First-principles data

ordered In₀.₂₅Ga₀.₇₅Sb [P4̄3m] | DFT-PBEsol | bulk modulus B 49 GPa
ZrSSe [P6₃mc] | DFT (LDA) | computed lowest direct bandgap 1.059 eV
BiIn₂SbTe₆ [Cm], +6.75% shear strain between [100] and [010] | r²SCAN+D3(BJ) | softest optical mode frequency at q = 0 (negative if unstable) 30.99 cm^-1
AlPd₃ [Pm3̄m] | vdW-DF-cx | mean atomic volume 14.4 Å3/atom
Ge₃Sn₄ [R3m] | DFT (LDA) | density of states N(E) averaged over approximately E_F ± 0.4 eV 0.082 states/eV per atom
Y2Ni2Ga [Immm] | LDA+U+SOC | density of states N(E) averaged over approximately E_F ± 0.2 eV 0.718 states/eV per atom
Ag₃LuBr₆ [R3] | DFT-HSE06 | computed energy band gap 3.33 eV
PbSn4Se5 [R-3m] | DFT-PBEsol | heat of formation -0.47 eV atom⁻¹